A surface O atom (bonded to 2 Al, and to Al of the adsorbate; accepting an H bond from O; 0.1 Å below the adsorbate-free surface's top heavy atom) beside the adsorbed product of the step O-AlMe(OiPr)* + H2O → O-Al(OH)(OiPr)* + CH4 (earlier: AlMe2(OiPr) monomer binds at O-H and loses Me as CH4) on hydroxylated α-Al2O3(0001) surface with 15.3 bridging OH groups per nm² (coverage 0.73 per nm²) was studied in r2SCAN on r2SCAN+rVV10 geometries (remark: the product may have lower forms), where its ground-state Bader charge of O equals -1.64 e and its O Bader charge (core-hole state, incl. hole charge) equals -0.93 e. A surface O atom (bonded to H and Si, and to Hf of the adsorbate; level with the adsorbate-free surface's top heavy atom) beside the adsorbed product of the step Hf-O-H* + SiMe3(NMe2) → Hf-O-SiMe3* + HNMe2 (earlier: HfCl4 binds at O-H and loses Cl as HCl, then H2O replaces the grafted group's Cl with OH, releasing HCl (three times)) on (101) face of alpha-cristobalite SiO2 carrying 4.9 hydroxyls per square nanometre as single silanols (coverage 0.61 per nm²) was studied in r2SCAN on r2SCAN+rVV10 geometries (remark: the product may have lower forms), where its ground-state Bader charge of O equals -1.49 e and its O Bader charge (core-hole state, incl. hole charge) equals -0.90 e. Within r2SCAN on r2SCAN+rVV10 geometries, a surface O atom (bonded to H and Hf, and to Mo of the adsorbate; accepting an H bond from O; 0.1 Å above the adsorbate-free surface's top heavy atom) beside intact adsorbed MoO2Cl2 on hydroxylated monoclinic HfO2(-111), with 2.3 terminal OH and 2.3 bridging OH per nm² (coverage 0.76 per nm²) is found to have a ground-state Bader charge of O of -1.30 e and an O Bader charge (core-hole state, incl. hole charge) of -0.82 e. Interstitial N in monoclinic ZrO2 [P21/c] (charge -1, on the O site with 3 Zr at 2.05 to 2.16 Å, atom: O with 1 N at 1.49 Å and 3 Zr at 2.21 to 2.28 Å, 1.5 Å from the defect) was studied in r2SCAN, where its ground-state Bader charge of O equals -0.91 e and its defect-induced change in the Bader charge on oxygen equals 0.39 e.